Calculated properties

We ran r2SCAN+rVV10 on monoclinic Ni₃Te₄ (space group C2/m, no. 12) and found that its formation energy is -0.21 eV/atom.
We ran r2SCAN on trigonal Mg₃O₂ (space group P3m1, no. 156) and found that its formation energy is -2.10 eV/atom.